DFT results

formula; system; theory; perpendicular kinetic energy E⊥ of GeH2 at 13.3 fs [eV]; perpendicular kinetic energy E⊥ of GeH2 at 28.3 fs [eV]; perpendicular kinetic energy E⊥ of GeH2 at 46.3 fs [eV]; perpendicular kinetic energy E⊥ of GeH2 at 74.8 fs [eV]; perpendicular kinetic energy E⊥ of GeH2 at 141.7 fs [eV]; perpendicular kinetic energy E⊥ of GeH2 at 222.34 fs [eV]
H-passivated Si0.5Ge0.5(100)-2×1 (one H on every dimer atom) after an uptake of 3.3 HF/nm²; recoil ejection of GeH2 from the surface, GeH2 launched as a whole with 6.368 eV along the outward normal, its Ge having 2 bonds to surface Si and lying 3.16 Å below the outermost atom, 1.22 nm² surface cell, T = 0 K, single trajectory; r²SCAN molecular dynamics; 5.47; 3.75; 2.03; 0.50; 0.18; 0.14